Q: What does r2SCAN+D4 give for carbon dioxide phase III (P = 0.5 GPa)?
A: The electron band mass is 0.71 mₑ.

Q: What does HSE06+D3 give for CBr₃F₃Si in C2/m (keeping the CCl₃F₃Si lattice)?
A: The electron band mass is 1.31 mₑ.

Task: estimate the PBEsol result for CaV₃O₈ in P2₁/m (remark: doubtful: the gap is so narrow that the bands may be inverted).
Answer: electron band mass 2.81 mₑ

Q: What does LDA give for half-Heusler TiNiGe in F4̄3m (+2.4% strain along [111], no Poisson relaxation)?
A: The electron band mass is 0.89 mₑ.

Task: estimate the PBEsol result for lead metaborate (PbB₂O₄) in Cccm (remark: doubtful).
Answer: electron band mass 1.04 mₑ

Q: What does HSE06+D3(BJ) give for C12H8AuN5O3 in C2 (-1.5% biaxial strain in the (001) plane)?
A: The electron band mass is 2.09 mₑ.

Q: What does r2SCAN+D4 give for C12H6N2O2S in P21/c (at 4 GPa)?
A: The electron band mass is 3.57 mₑ.

Task: estimate the PBEsol+D3 result for hexaiododisilane (SiI₃) in R3̄.
Answer: electron band mass 0.78 mₑ

Q: What does r2SCAN+D3(BJ) give for C₉H₈ClNO₃ in P1̄ (P = 3 GPa)?
A: The electron band mass is 2.26 mₑ.

Q: What does rMGGAC give for ordered Ga₀.₅Al₀.₅Se in P6̄m2 (remark: doubtful)?
A: The electron band mass is 0.83 mₑ.

Task: estimate the r2SCAN+rVV10 result for C₁₂H₉NOS₂ in P2₁/c (P = 1 GPa).
Answer: electron band mass 3.88 mₑ

Q: What does SG4 give for tellurium trioxide (TeO₃) in R3̄c?
A: The electron band mass is 0.50 mₑ.

Task: estimate the rev-vdW-DF2 result for B2S2O9 in C2 (+0.5% biaxial strain in the (001) plane).
Answer: electron band mass 0.68 mₑ

Q: What does rev-vdW-DF2 give for oxygen difluoride (OF₂) in Pnma (remark: doubtful: the pseudopotential, basis or grid may have caused an error)?
A: The electron band mass is 2.27 mₑ.

Task: estimate the r²SCAN result for Ga6PAs5 in C2 (+3% uniaxial strain along [100], other dimensions held).
Answer: electron band mass 0.05 mₑ

Q: What does TPSS give for ordered Cd₀.₈₇₅Hg₀.₁₂₅S₀.₇₅Se₀.₂₅ in P3m1?
A: The electron band mass is 0.09 mₑ.

Q: What does r²SCAN give for MgIn₂SnAs₄ in P1?
A: The electron band mass is 0.03 mₑ.

Q: What does AK13 give for AgIn₂F₇ in R3̄m?
A: The electron band mass is 0.56 mₑ.

Q: What does r2SCAN+rVV10 give for LiNbO3-type magnesium titanate in R3c (+1% (0001) biaxial strain) (remark: doubtful)?
A: The electron band mass is 1.92 mₑ.

Task: estimate the PBEsol result for KBaGeO₃F in P6̄m2.
Answer: electron band mass 0.54 mₑ

Q: What does LDA give for C6H2Cl2N2O in P212121?
A: The electron band mass is 4.56 mₑ.

Q: What does PBEsol give for Ba₂SrS₃ in P3̄m1?
A: The electron band mass is 0.42 mₑ.

Task: estimate the r²SCAN result for Ba₃Be₃As₂PH₃ in R3 ((101̄0) in-plane biaxial strain of +2.4%, no out-of-plane cell relaxation) (remark: doubtful).
Answer: electron band mass 0.76 mₑ

Q: What does LDA give for CBrN in I4mm (remark: doubtful: the pseudopotential, basis or grid may have caused an error)?
A: The electron band mass is 0.96 mₑ.